At the r2SCAN meta-GGA level, Mg5CuAg4 in P4/mmm shows an interband ε2 (3 eV) of 3.9 and an interband ε2 (5 eV) of 2.4.

At the r²SCAN+rVV10 level, Sr2Sn2N in P21/m shows a reflectance (450 nm) of 41 %, a reflectance (550 nm) of 37 %, a reflectance (633 nm) of 38 % and a reflectance (650 nm) of 38 %.

According to r²SCAN+rVV10, BaAg2BiAs in P4/nmm has a states at the Fermi level of 0.25 per eV per atom.

At the r²SCAN+rVV10 level, C11H11ClN2O3 in P-1 shows a formation energy of -0.18 eV per atom.

According to r2SCAN meta-GGA, HfTaMo6 in Amm2 has a shear modulus of 93.1 GPa, a Young's modulus of 247 GPa, a Poisson ratio of 0.33, a density of 11.8 g/cm³, a hydrostatic bulk modulus of 238 GPa and a universal anisotropy index of 0.39.

At the r2SCAN meta-GGA level, CoRhGa2 in P4/mmm shows a volume of 12.8 Å³ per atom.

According to r2SCAN meta-GGA, Sc2FeAuC in P4/mmm has an absorption of a small sphere in water (400 to 700 nm) of 17 μm²/μm³ and an absorption of a small sphere in water (700 to 1350 nm) of 8.9 μm²/μm³.

At the r²SCAN+rVV10 level, C16H22La2O14P4 in P-1 shows an electrons per atom (filled shells, La 5d) of 1.1, a band centre from the valence band top (filled shells, La 5d) of -3.91 eV, an electrons per atom (filled shells, La 4f) of 0.2, a band centre from the valence band top (filled shells, La 4f) of -2.88 eV, an electrons per atom (filled shells, H 1s) of 0.6 and a band centre from the valence band top (filled shells, H 1s) of -5.75 eV.